Calculated properties

Calculations on the cubic LaInF$_6$(100) surface in Fm$\bar{3}$m, No. 225 (F-terminated, with LaInF$_4$ beneath) with r2SCAN meta-GGA yield an outward relaxation of surface F atoms relative to the slab center of -0.07 Å.
With r2SCAN meta-GGA, we obtain for the (010) face of orthorhombic lanthanum monogermanide (LaGe) in Cmcm, No. 63 (La-terminated, with 2 Ge beneath) an outward relaxation of surface La atoms relative to the slab center of -0.33 Å.
Calculations on the monoclinic AgInAl$_4$Se$_8$(100) surface in C2, No. 5 (Se-terminated, with AlSe and AgInAl$_2$Se$_4$ beneath) with r2SCAN+rVV10 yield an outward relaxation of surface Se atoms relative to the slab center of -0.01 Å.
Calculations on the (101) surface of DyNi2B2 in C2/c (ending in NiB over Dy) with r2SCAN meta-GGA yield an outward relaxation of surface B atoms relative to the slab center of -0.06 Å and an outward relaxation of surface Ni atoms relative to the slab center of -0.09 Å.
With r2SCAN+U, we obtain for the triclinic MgV$_4$O$_{10}$(01$\bar{1}$) surface in P$\bar{1}$, No. 2 (VO-terminated, with O beneath) an outward relaxation of surface V atoms relative to the slab center of -0.53 Å and an outward relaxation of surface O atoms relative to the slab center of 0.14 Å.
With r2SCAN+U, we obtain for the Ca1 H2 Mn2 Na1 O12 P3(110) surface in C2/c, no. 15 (O-terminated, with O and MnH₂O beneath) an outward relaxation of surface O atoms relative to the slab center of -0.29 Å.
Calculations on the monoclinic Ba$_2$PdP$_3$(100) surface in P2$_1$/c, No. 14 (Ba-terminated, with 2 P beneath) with r2SCAN+rVV10 yield an outward relaxation of surface Ba atoms relative to the slab center of -0.12 Å.
With r2SCAN meta-GGA, we obtain for the body-centered cubic sodium(110) surface (Na-terminated, with Na beneath) an outward relaxation of surface Na atoms relative to the slab center of -0.03 Å.
With r2SCAN+U, we obtain for the (101) surface of BaCrF4 in I4/mcm (ending in half a plane of Cr over F) an outward relaxation of surface Cr atoms relative to the slab center of -1.11 Å.
Calculations on the tetragonal FeCoSn$_4$(100) surface in I422, No. 97 (terminated by 2 Sn, with FeCo beneath) with r2SCAN meta-GGA yield an outward relaxation of surface Sn atoms relative to the slab center of 0.06 Å.
Calculations on the (011) surface of C5H4N2O5Pb in P21/c (ending in HO over CN (out of C2H5ON2), CH5ON (out of C2H5ON2) and C) with r2SCAN+rVV10 yield an outward relaxation of surface H atoms relative to the slab center of -0.29 Å and an outward relaxation of surface O atoms relative to the slab center of -0.54 Å.
With r2SCAN meta-GGA, we obtain for the monoclinic Sr$_3$Ta$_2$O$_8$(11$\bar{1}$) surface in C2/c, No. 15 (terminated by Sr (out of SrO), with O (out of SrO) and O beneath) an outward relaxation of surface Sr atoms relative to the slab center of -0.20 Å.